formula; space group; case; functional; remark; result
gaseous PdO; -; name: palladium monoxide; binary-encounter-Bethe (BEB) theory on G0W0 levels//ωB97X-D3(BJ); not checked against measurements; "σ_ion (total, electron impact, 70 eV) 8.49 Å²; σ_ion (total, electron impact, 100 eV) 8.49 Å²; σ_ion (total, electron impact, 200 eV) 7.17 Å²; σ_ion (total, electron impact, 500 eV) 4.46 Å²; σ_ion (total, electron impact, 1000 eV) 2.77 Å²"
4H-SiC; P6_3mc; Be(C) defect, 4H polytype, charge +3, spin 1/2, on the quasi-cubic site of C, about C1 symmetry, nucleus: Be with 3 C at 1.83 to 1.84 Å and 6 Si at 2.24 to 2.37 Å, part of the defect, 3.9 Å from the atom with the most spin; PBEsol on HSE06 geometries; -; "A_iso(⁹Be) -10.2 MHz; dipolar hyperfine coupling constant T of ⁹Be (A∥ = a_iso + 2T) -1.50 MHz; beryllium-9 nuclear quadrupole coupling constant (NQCC) -0.23 MHz; spin-up minus spin-down electron count in the atom's Voronoi cell 0.095 electrons"
interstitially incorporated Mo in amorphous La2Si2O7; -; charge +4, Fermi level at mid-gap, mean over cells' lowest sites; HSE06 on r2SCAN geometries; "not checked against measurements; a learned potential made the glass"; solution energy relative to a free Mo atom -5.63 eV
polar Pca2₁ phase of ZrO2 with 12.5 cat.% La and 6.25 cat.% Mo; -; stress-free, one quasi-random Zr26La4Mo2O64 cell, uniform polarization reversal with oxygen crossing the cation planes, through Pbcm; DFT (PBEsol); not checked against measurements; "barrier height for polarization switching 142.3 meV per formula unit; energy of the polarization-reversed state with respect to the starting state, for a fixed dopant arrangement 0.3 meV per formula unit; switched charge density along c divided by two (Ps) 74.7 μC cm⁻²"
diamond (C); -; N(C)-Si(C) associate, charge 0, spin 1/2, about Cs symmetry; HSE06 hybrid DFT; -; "summed spin population Σρ(C) 0.81 electrons; summed spin population Σρ(N) 0.18 electrons; summed spin population Σρ(Si) 0.00 electrons"
elementary step CHCCHCH(O)CCHC* + * → CHCCH(O)CHCCH* + C* on Rh(100); -; -; harmonic transition-state theory on rev-vdW-DF2; this method missed its lab check on barriers; "log10(k1/s⁻¹), forward step, T = 200 °C 3.9; log10(k1/s⁻¹), forward step, T = 300 °C 5.6; log10(k1/s⁻¹), forward step, T = 400 °C 6.7; 300 °C reverse rate constant per site at unit coverages, log10(k/s⁻¹) -3.5"
atomic H adsorbed on Co/Si-terminated CoSi(100) precovered with 0.6 iPr-dad per nm²; -; 1.56 nm² cell, iPr-dad: 1,4-diisopropyl-1,4-diazabutadiene; RPBE//rev-vdW-DF2; "the same calculation in rev-vdW-DF2 missed its lab check on clean surfaces; the clean surface's cell may differ in width"; change in adsorption energy relative to the clean surface (positive = weaker binding) -0.02 eV
amorphous Al2O3 with 7.2 OH per nm²; -; C atom (bonded to 2 H, N and C) of intact adsorbed (3-aminopropyl)triethoxysilane, coverage 0.45 per nm²; HSE06 ΔSCF on r2SCAN+rVV10 geometries; "not checked against measurements; one small patch, and a learned potential made the glass; the surface is metastable, as it has a lower form"; core-level C 1s binding-energy shift (relative to C bonded to 2 H, N and C in gaseous APTES) 0.33 eV
wurtzite AlN; P63mc; Zr on Al's site next to interstitial H, charge +1, spin 1/2, about Cs symmetry, nucleus: Al with 4 N at 1.88 to 1.90 Å, 3.63 Å from the atom with the most spin; DD-PBE0 on HSE06 geometries; "this charge is never the stable one; the sign means little, as η is near 1"; quadrupole coupling constant CQ(²⁷Al) -1.69 MHz
amorphous HfO2 on monolayer WS2; -; "O vacancy (charge +2; 6.2 Å into the amorphous HfO2 from the interface; nearest its centre are O at 2.3 Å, O at 2.3 Å and O at 2.4 Å) in a stack"; PBEsol on HSE06+D3(BJ) geometries; "atoms' shifts narrowly missed their lab check; one small model of the interface; includes a wider rearrangement of the stack"; "defect-induced chemical shift of the oxygen 1s binding energy (initial state, one atom, higher-valued of 2 environments at 3.5 Å from the defect centre) 0.81 eV; defect-induced O 1s core-level binding energy shift (initial-state approximation, mean of 2 atoms at 3.6 Å from the defect centre) 0.37 eV; defect-induced Hf 4f BE shift in the initial-state approximation (one atom, 3.6 Å from the defect center) 0.09 eV; defect-induced Hf 4f BE shift in the initial-state approximation (one atom, 3.8 Å from the defect center) 0.60 eV"
Zr substituted for one Ta atom 3.3 Å beneath the N-terminated (10-11) surface of ε-TaN; -; -; rev-vdW-DF2; -; "perpendicular height of zirconium measured from the outermost atoms of the clean surface -3.30 Å; off-center displacement of Zr 0.01 Å; shortest Zr–N distance 2.11 Å; shortest Zr–Ta distance 2.90 Å; Bader charge on Zr 1.54 e; maximum host-atom displacement 0.08 Å"
O on C's site near the interface of SiO2 on the polar faces of 4H-SiC; -; 6.2 Å into the 4H-SiC from interface 2, the C face, (000-1), of 4H-SiC against SiO2, at a site bonded to 4 Si; HSE06 hybrid DFT; "one site in one model; this method missed its lab check"; "(+2/+1) charge transition level above the VBM of 4H-SiC 2.08 eV; EC − ε(+2/+1) of 4H-SiC 1.05 eV; thermodynamic charge-state transition energy (+2/+1) measured from the valence band top of amorphous SiO2 4.53 eV; trap depth below the conduction band of amorphous SiO2, +2/+1 transition 2.94 eV; (+1/0) charge transition level above the VBM of 4H-SiC 2.38 eV; EC − ε(+1/0) of 4H-SiC 0.75 eV"
OH on Mo(110) in the presence of preadsorbed acac (2.3 ligands/nm²); -; 1.75 nm² cell, acac: acetylacetonate; rev-vdW-DF2; the layer rearranges into a lower form than its reference; "total net Bader charge summed over the adsorbate atoms -0.65 e; Δφ on adsorption -0.14 eV; highest unscaled harmonic adsorbate frequency ω_max 3618 1/cm"
monoclinic ZrO2; -; Ti(Zr)-Y(Zr) associate, charge 0, spin 1/2, about C1 symmetry, nucleus: Ti with 6 O at 1.85 to 2.14 Å, part of the defect, 2.85 Å from the atom with the most spin; HSE06 hybrid DFT; a lower, rearranged state exists; "spin-up minus spin-down electron count in the atom's Voronoi cell -0.019 electrons; s-orbital spin population in the atom's PAW sphere -0.001 electrons; local p-channel spin population (PAW-sphere projection) -0.001 electrons; d-orbital spin population in the atom's PAW sphere -0.018 electrons"
fluorinated ZnO(10-10) surface of wurtzite, 11.9 F per nm²; -; "surface Zn atom (bonded to O and 2 F, and to F of the adsorbate; 1.2 Å below the adsorbate-free surface's top heavy atom) beside intact adsorbed MoF6, coverage 0.75 per nm²"; PBEsol ΔSCF on r2SCAN+rVV10 geometries; "its lab check passed, but had no case like this; the surface is metastable, as it has a lower form; partly dissociated, with a bond stretched by over 18%; its calibration, in a metal, may not carry over; at best metastable, as a reacted form is lower; a bond of the surface opens"; Zn 2p3/2 core ionization energy (relative to the vacuum level of the surface with no adsorbate, calibrated using one experimental peak) 1028.07 eV
CO2* → CO* + O* on Al/Co-terminated CoAl(110) with 6.6 CO per nm² already adsorbed; -; 0.91 nm² cell; harmonic transition-state theory on rev-vdW-DF2; "this method missed its lab check on clean surfaces' barriers; the layer rearranges into a higher form than its reference, and a lower one may exist; any barrier to entering the layer is left out"; decadic logarithm of the reactive sticking coefficient at 300 °C in the absence of blocking by the layer -0.3